DFT results

alpha-Al2O3 (R-3c), carbon incorporated on the aluminum sublattice adjacent to an oxygen interstitial, in the q = -1 charge state by r2SCAN meta-GGA => QTAIM charge of a single Al atom 2.8 Å away from the defect centre 2.51 e, mean QTAIM charge q(Al) of 2 atoms 2.9 Å from the centre of the defect 2.51 e, QTAIM charge of a single O atom 2.9 Å away from the defect centre -1.67 e, QTAIM charge of a single Al atom 3.0 Å away from the defect centre 2.51 e, QTAIM charge of a single Al atom 3.1 Å away from the defect centre 2.51 e, mean QTAIM charge q(Al) of 2 atoms 3.2 Å from the centre of the defect 2.51 e
bare RuAl (110) substrate, surface Al atom (bonded to 6 Ru and Al, and to O of the adsorbate; 0.2 Å above the adsorbate-free surface's top heavy atom) beside reacted RuO4 (split into O2Ru (on Al and Ru) and 2 × O (on Al and Ru)), coverage 1.00 × 10¹⁴ cm⁻² by r2SCAN on r2SCAN+rVV10 geometries (remark: other products may be lower) => initial-state Bader charge of Al (no core hole) 1.89 e, Bader atomic charge q(Al) in the core-hole final state, hole charge counted 0.87 e
bare NiAl(110), surface Al atom (bonded to 6 Ni and 2 Al, and to N of the adsorbate; 0.3 Å above the adsorbate-free surface's top heavy atom; one of 2 alike) beside intact adsorbed SiMe2(NMe2)2, coverage 1.08 per nm² by r2SCAN on r2SCAN+rVV10 geometries => initial-state Bader charge of Al (no core hole) 1.62 e, Bader atomic charge q(Al) in the core-hole final state, hole charge counted 0.16 e
gaseous trimethoxoaluminium (Al(OMe)3), Al atom (bonded to 3 O), isolated molecule by r2SCAN on r2SCAN+rVV10 geometries => initial-state Bader charge of Al (no core hole) 2.44 e, Bader atomic charge q(Al) in the core-hole final state, hole charge counted 2.84 e
AlN, nitrogen vacancy, charge +1, atom: Al with 3 N at 1.87 to 1.88 Å, 1.9 Å from the defect by r2SCAN meta-GGA (remark: the vacancy's electrons may be shared out unevenly) => ground-state partial charge on aluminum from Bader analysis 1.81 e, defect-induced change in the Bader charge on aluminum -0.59 e
rhombohedral LaAlO3, hydrogen interstitial defect, charge +1, atom: Al with 6 O at 1.81 to 2.07 Å, 2.0 Å from the defect by r2SCAN meta-GGA => ground-state partial charge on aluminum from Bader analysis 2.51 e, defect-induced change in the Bader charge on aluminum -0.01 e
bare Al(111), surface Al atom (bonded to 9 Al, and to C of the adsorbate; 0.1 Å above the adsorbate-free surface's top heavy atom) beside the adsorbed product of the step Mo(CO)6 → Mo(CO)5* + CO*, coverage 0.91 per nm² by r2SCAN on r2SCAN+rVV10 geometries (remark: the product may have lower forms) => initial-state Bader charge of Al (no core hole) 0.61 e, Bader atomic charge q(Al) in the core-hole final state, hole charge counted -0.72 e
one Al atom on suspended single-layer 1H-MoS2 with a vacancy cluster of one Mo plus three nearest-neighbour S atoms, cut from the top face, at the site where it settles coming from above by r2SCAN+rVV10 => Bader charge of Al 1.97 e, m_Hirshfeld(Al) 0.05 μB, total magnetic moment 1 μB, minimum Al–S separation 2.22 Å, minimum Al–Mo separation 2.67 Å
additional aluminum atom in an amorphous SiOCN matrix containing 11% hydrogen, charge: +1, configurational average over supercells by r2SCAN meta-GGA (remark: the glass is a bond-switching model) => Bader net charge qB of Al at the initial site of the migration path 2.38 e, total magnetization at the starting point of the migration path 0 μB, closest-atom distance from Al at the starting site for migration 1.66 Å, E_strain of the glass (initial state of migration) 5.34 eV
hydroxylated monoclinic HfO2(-111), with 2.3 terminal OH and 2.3 bridging OH per nm², Al atom (bonded to 3 Cl, and to 2 O of the surface) of intact adsorbed AlCl3, coverage 0.76 per nm² by r2SCAN on r2SCAN+rVV10 geometries => initial-state Bader charge of Al (no core hole) 2.44 e, Bader atomic charge q(Al) in the core-hole final state, hole charge counted 2.69 e, adsorbate's uptake of Bader electrons in response to core ionisation (overstates the charge transfer) 0.29